formula & space group & system & experiment & method & remark & result \\
\hline
gas-phase dissociative ionization e⁻ + SeMe(NHMe) → Se(NHMe)⁺ + CH3 + 2 e⁻ & - & - & - & B2GP-PLYP-D3(BJ)//ωB97X-D3(BJ) & not checked against measurements & thermochemical threshold energy at 0 K 10.20 eV \\
gas-phase reaction HfF(OMe)3 → HfF(OMe)2 + OMe & - & - & - & a collision-limit estimate on ωB97M-V//PBE0-D3(BJ) & not checked against measurements & log10 of an upper bound on the high-pressure rate constant in s⁻¹ (200 °C) -33.8; log10 of an upper bound on the high-pressure rate constant in s⁻¹ (300 °C) -24.3; log10 of an upper bound on the high-pressure rate constant in s⁻¹ (400 °C) -17.7 \\
otherwise saturated Cl/Si(001)-(2×1) surface & - & reaction Ge2H6(g) → Ge2H5* + H* (dissociative adsorption) at the two atoms of one dimer (bare Si and bare Si), 2.36 nm² cell & - & HSE06-D3(BJ)//r2SCAN+rVV10 & its k-points omit Γ, so the gap may be too wide & calculated gap of the thin slab with its surface states (before the step) 1.56 eV; highest occupied level of the slab (before the step, relative to vacuum) -6.32 eV; lowest unoccupied level of the slab (before the step, relative to vacuum) -4.76 eV; calculated gap of the thin slab with its surface states (at the transition state) 1.74 eV; calculated gap of the thin slab with its surface states (with the products adsorbed) 2.29 eV \\
orthorhombic platinum silicide (001) & Pnma, orthorhombic & outer planes as cut: Pt/Pt/Si/Si at depths of 0.0/0.7/1.3/2.3 Å, axes: 5.7 × 3.6 × 6.0 Å & PtSi (Pnma): work function = 5.4 eV (approximate mid-value of reported values) & rev-vdW-DF2 & not checked against measurements & work function 5.20 eV \\
FeSi-type ruthenium monosilicide & P213, cubic & Sn replacing Si & - & DD-RSH-CAM & this charge state isn't settled & distance from the Sn atom to its nearest neighbour, Ru (charge -2) 2.54 Å; displacement of the Sn atom from the lattice site (charge -2) 0.01 Å \\
bare Mo(110) & - & MoCl5 adsorbed on a full inhibitor layer of hexanethiol (bound by HexSH → C6H13* + S* + ½ H2; 2.6 per nm²), 1.54 nm² cell & - & transition-state theory on r2SCAN+rVV10 & not checked against measurements; the adsorbed precursor is ionized, so this holds only at about one per cell; with estimated vibrations & Arrhenius activation energy of molecular desorption (400 °C) 1.87 eV; log10 of the prefactor of molecular desorption in s⁻¹ (400 °C) 16.8; log10 of the rate constant of molecular desorption in s⁻¹ (250 °C) -1.2; log10 of the rate constant of molecular desorption in s⁻¹ (400 °C) 2.9; log10 of the rate constant of molecular desorption in s⁻¹ (550 °C) 5.4 \\
an adlayer of NH2 on N/Ti-terminated TiN(100) & - & 1.07 nm² cell & - & rev-vdW-DF2 & - & work function (12.1 per nm²) 2.99 eV; mean Bader charge per adsorbate (12.1 per nm²) -0.49 e \\
bare Ru(0001) & - & surface Ru atom (bonded to 9 Ru, and to N and Si of the adsorbate; level with the adsorbate-free surface's top heavy atom) beside reacted SiH3(NEt2) (split into C4H10NSi (on Ru) and 3 × H (on Ru)), coverage 0.99 per nm² & - & PBEsol ΔSCF on r2SCAN+rVV10 geometries & its lab check passed, but had no case like this; other products may be lower & core-level Ru 3d5/2 binding energy (from the Fermi level, calibrated to one measured line) 279.87 eV; core-level Ru 3d5/2 binding-energy shift (relative to the substrate's own line) -0.12 eV \\
bare Mo(110) against amorphous Si3N4 having 4.3 NH2 and 4.3 NH sites per nm² & - & initial uptake of bis(tert-butylimido)bis(dimethylamido)molybdenum after the inhibitor aniline (100 Pa; a layer with a one-molecule gap in each cell wherever it stays), precursor at 10 Pa & - & transition-state theory on r2SCAN+rVV10 (no better than guessing on published processes) & this method missed its lab check on sticking probabilities; first steps on ideal surfaces, not a film's selectivity; one patch of a glass that a learned potential made; the limits are for a further step that takes 1 s or no time; the slab has a lower form; this approach missed its lab check on selectivity; uptake on Mo(110) is rough & lower limit of log10 of the uptake rate on Mo(110) over that on Si3N4 (150 °C) 2.4; lower limit of log10 of the uptake rate on Mo(110) over that on Si3N4 (250 °C) -0.8; lower limit of log10 of the uptake rate on Mo(110) over that on Si3N4 (350 °C) -3.0; upper limit of log10 of the uptake rate on Mo(110) over that on Si3N4 (150 °C) 4.6; upper limit of log10 of the uptake rate on Mo(110) over that on Si3N4 (250 °C) 4.5; upper limit of log10 of the uptake rate on Mo(110) over that on Si3N4 (350 °C) 3.6 \\
wurtzite ZnO with Se on 2.08% of the anion sites & - & stress-free, Zn48O47Se cell, single domain & - & DFT-LDA & the same calculation in r2SCAN+rVV10 missed its lab check & piezoelectric constant d33 11.6 pm/V; piezoelectric constant d31 -5.9 pm/V; piezoelectric constant d15 -13.9 pm/V; piezoelectric constant d33,f of a clamped film (along c) 5.57 pm/V \\
the gas-phase dissociative ionization e⁻ + Ru(CO)4(CNMe) → Ru(CO)3(CNMe)⁺ + CO + 2 e⁻ & - & CNMe: methyl isocyanide & - & ωB97M-V//ωB97X-D3(BJ) & not checked against measurements; far from the other functionals & thermochemical threshold energy at 0 K 7.64 eV \\
O vacancy with added N near the amorphous HfO2/amorphous InGa3Zn2O8 interface & - & 5.8 Å into the amorphous HfO2 from interface 1 & - & TASK & one site in one model; a metastable level in HSE06; includes a wider rearrangement of the stack; the same calculation in HSE06 missed its lab check & transition level above valence band of amorphous InGa3Zn2O8 (+4/+3) 1.26 eV; transition level above valence band of amorphous InGa3Zn2O8 (+3/+2) 1.62 eV; transition level above valence band of amorphous InGa3Zn2O8 (+2/+1) 2.20 eV; transition level above valence band of amorphous InGa3Zn2O8 (+1/0) 1.50 eV \\
fourth transition state in the aqueous cleavage of the Si-O bond of SiF3-OSi(OH)3 (a cluster model of SiO2) by HF & - & 3 further explicit waters, etchant at 1 mol/L, associative path; at this point: Si-O breaks & - & B3LYP-D4/C-PCM & - & Si-O distance (bond to the leaving group) 3.106 Å; magnitude of the imaginary frequency 43 cm-1 \\
the reaction CH3N(C)CH3* → CH3N(C)CH2* + H* on W(110) & - & - & - & rev-vdW-DF2 & - & C-H distance in the transition state (breaking bond) 1.47 Å; magnitude of the transition state's imaginary frequency (rigid slab) 1132 cm-1; net Bader charge on the adsorbate in the transition state -1.18 e; zero-point correction to the forward barrier -0.16 eV \\
amorphous InGaZnO4 & - & Ga atom (bonded to 4 O; 3.50 Å from the defect) at an O vacancy holding one H (charge -1; as H on metal; the missing O was bonded to 1 In, 2 Ga and 1 Zn; nearest metals Ga at 1.8 Å, Ga at 2.1 Å, In at 2.3 Å, Zn at 2.4 Å and In at 3.7 Å) & - & HSE06 on r2SCAN geometries & such values missed their lab check; a learned potential made the glass; metals trap two of the electrons, and in HSE06 such forms are almost never as stable as charge +1; the sign means little, as η is near 1 & quadrupole coupling C_Q of ⁷¹Ga 13.8 MHz \\
gaseous BCl(NMe2)2 & - & name: chlorobis(dimethylamino)borane & - & binary-encounter-Bethe (BEB) theory on Hartree-Fock orbitals with an ωB97M-V threshold & not checked against measurements & total electron-impact ionization cross section at 70 eV 19.9 Å²; total electron-impact ionization cross section at 100 eV 19.4 Å²; total electron-impact ionization cross section at 200 eV 15.5 Å²; total electron-impact ionization cross section at 500 eV 9.07 Å²; total electron-impact ionization cross section at 1000 eV 5.50 Å² \\
a-Al2O3 slab with 7.2 surface OH per nm² & - & MoO2Cl2 adsorbed on a full inhibitor layer of (dimethylamino)trimethylsilane (bound by SiMe3(NMe2) + H* → SiC3H9* + C2H7N; 2.7 per nm²), less one molecule per cell,, 1.11 nm² cell & - & optB88-vdW//r2SCAN+rVV10 & not checked against measurements; one patch of a glass that a learned potential made; the slab has a lower form & molecular adsorption energy (negative if bound) -1.49 eV \\
beta-Si3N4 & P63/m & Mn on Si's site, net spin 3 μB at charge 0 and 4 μB at charge -1 & - & HISS & such values missed their lab check & vertical emission energy if radiative (electron capture at charge 0) 4.09 eV; vertical photoionization energy (electron release from charge -1) 5.87 eV; vertical emission energy if radiative (hole capture at charge -1) 0.75 eV; vertical photoionization energy (hole release from charge 0) 2.53 eV \\
Ta2AlC & P63/mmc & Co migration by the vacancy mechanism, on Al's site, paired with a vacancy of Al & - & PBEsol on r2SCAN geometries & not checked against measurements & solute-vacancy binding energy (positive if they attract) -0.08 eV \\
cubic platinum & Fm-3m, cubic & (111) cleavage with Si replacing Pt atoms at the fracture plane, 3.72 Si per nm² or 1 per 4 primitive cells of the plane, neutral cell, cut between atomic planes 2.27 Å apart & - & PBEsol on rescaled r2SCAN geometries & not checked against measurements & relaxed work of separation (both faces together) 3.28 J/m² \\
gaseous TaO(OMe)2 & - & name: dimethoxooxotantalum & - & binary-encounter-Bethe (BEB) theory on Hartree-Fock orbitals with an ωB97M-V threshold & not checked against measurements; Hartree-Fock's electronic state may differ from DFT's & total electron-impact ionization cross section at 8 eV 0.0280 Å²; total electron-impact ionization cross section at 10 eV 0.288 Å²; total electron-impact ionization cross section at 12 eV 0.525 Å²; total electron-impact ionization cross section at 15 eV 1.64 Å²; total electron-impact ionization cross section at 20 eV 4.20 Å²; total electron-impact ionization cross section at 30 eV 8.48 Å² \\
single Li atom on freestanding pristine monolayer HfSe2 in the 1T phase & - & - & - & HSE06+rVV10 on r2SCAN+rVV10 geometries & the same calculation in r2SCAN+rVV10 missed its lab check; may not be converged & energy relative to the free atom (at the transition state for passing through) 0.73 eV \\
the reactant complex of the gas-phase oxidative addition RhCp + NH3 → RhH(NH2)Cp & - & triplet & - & PW6B95-D3(BJ)//ωB97X-D3(BJ) & not checked against measurements & enthalpy at 298 K relative to the separated reactants -97.3 kJ/mol \\
amorphous 1:1:4 indium-gallium-zinc oxide & - & O atom (of those within 4 Å) whose 1s level changes most at an O vacancy (charge 0) & - & LAK with a full core hole on r2SCAN geometries & such values missed their lab check; a learned potential made the glass; some sites may ionize in a larger cell; some sites include a lasting rearrangement of the glass & shift of the centroid of the O K-edge absorption (relative to the same atom without the defect, mean over 16 sites) -0.11 eV; shift of the centroid of the O K-edge absorption (relative to the same atom without the defect, lowest of 16 sites) -0.47 eV; shift of the centroid of the O K-edge absorption (relative to the same atom without the defect, highest of 16 sites) 0.21 eV; scatter (1σ) of the shift of the centroid of the O K-edge absorption (over 16 sites) 0.17 eV; shift of the centroid of the O K-edge absorption (relative to the same atom without the defect, mean over the 4 sites where it's bonded to 1 Ga and 3 Zn) -0.08 eV; shift of the centroid of the O K-edge absorption (relative to the same atom without the defect, mean over the 4 sites where it's bonded to 4 Zn) -0.12 eV \\
cubic zirconium carbide & Fm-3m, cubic & (110) cleavage, cut between atomic planes 1.67 Å apart, with Zr and C outermost on both sides & - & r2SCAN meta-GGA & - & traction (at a rigid opening of 0.15 Å) 22.5 GPa; traction (at a rigid opening of 0.3 Å) 36.0 GPa; traction (at a rigid opening of 0.45 Å) 43.0 GPa; traction (at a rigid opening of 0.6 Å) 45.3 GPa; traction (at a rigid opening of 0.8 Å) 43.7 GPa; traction (at a rigid opening of 1.05 Å) 38.1 GPa \\
an isolated pair of neutral Ni and Ru atoms & - & lowest electronic state found, relative to the separate atoms & - & scalar-relativistic ωB97M-V & not checked against measurements & interaction energy (0.3 Å apart) 7885.7 eV; interaction energy (0.35 Å apart) 5297.9 eV; interaction energy (0.4 Å apart) 3670.7 eV; interaction energy (0.45 Å apart) 2619.0 eV; interaction energy (0.5 Å apart) 1923.0 eV; interaction energy (0.6 Å apart) 1022.3 eV \\
gaseous Sn(vinyl)3 & - & name: trivinyltin & - & r2SCAN-D4//ωB97X-D3(BJ) & not checked against measurements & vertical ionization energy 7.12 eV; adiabatic ionization energy 6.27 eV; vertical electron affinity 1.27 eV; adiabatic electron affinity 1.90 eV; anion vertical detachment energy 2.40 eV \\
hydroxylated (-111) face of monoclinic-phase HfO2 with singly coordinated OH at 2.3 nm⁻² and bridging OH at 2.3 nm⁻² & - & band of the O-H stretch of hydrogen-bonded OH bonded to two Hf (the higher in wavenumber of 2 such; one mode per cell) at the reacting site after the step O-H* + HfI4 → O-HfI3* + HI, 1.3 nm² cell & - & DFT (PBEsol) & not checked against measurements; the product may have lower forms & infrared intensity (per cell, field normal to the surface) 13 km/mol \\
gas-phase dissociative ionization e⁻ + TaMe → Ta + CH3⁺ + 2 e⁻ & - & - & - & ωB97M-V//ωB97X-D3(BJ) & not checked against measurements; an atom's spin-orbit lowering may be too small & thermochemical threshold energy at 0 K 12.21 eV \\
bare Rh(111) & - & surface Rh atom (bonded to 9 Rh, and to Al of the adsorbate; level with the adsorbate-free surface's top heavy atom; one of 2 alike) beside reacted AlMe2(OiPr) (split into C4H10AlO (on Rh) and CH3 (on Rh)), coverage 1.01 per nm² & - & r2SCAN ΔSCF on r2SCAN+rVV10 geometries & its lab check passed, but had no case like this; other products may be lower & core-level Rh 3d5/2 binding energy (from the Fermi level, calibrated to one measured line) 306.83 eV; core-level Rh 3d5/2 binding-energy shift (relative to the substrate's own line) -0.39 eV; initial-state part of the Rh 3d5/2 shift (relative to the substrate's own line) -0.54 eV; final-state (screening) part of the Rh 3d5/2 shift (relative to the substrate's own line) 0.15 eV \\
TaCl4/ε-TaN(10-11) (N-terminated surface) & - & - & - & optB88-vdW//rev-vdW-DF2 & the same calculation in rev-vdW-DF2 missed its lab check on binding energies & harmonic free energy of adsorption at 10 Pa (200 °C) -3.69 eV; harmonic free energy of adsorption at 10 Pa (300 °C) -3.39 eV; harmonic free energy of adsorption at 10 Pa (400 °C) -3.10 eV \\
ionization of [Al(H3SiO4)(H2O)5]²⁺ in water to H⁺ and the conjugate base [Al(H3SiO4)(OH)(H2O)4]⁺ & - & ligand, in any protonation state: silicate & - & r2SCAN-D4/SMD//B3LYP-D4 with 12 explicit outer waters & the same calculation in ωB97M-V/SMD missed its lab check; the method's mean absolute error on like measurements is 2.6 log units & pKa at 25 °C 2.3 \\